{"formula": "Ca₂CuAu", "sg": "Amm2, no. 38", "xc": "r2SCAN", "incompressibility [GPa]": 47}
{"formula": "NaC3O3", "sg": "Fddd", "xc": "r2SCAN", "incompressibility [GPa]": 29}